{"compound": "MoNb4", "space_group": "R-3m", "method": "r²SCAN", "theoretical band-gap energy [eV]": 0.00}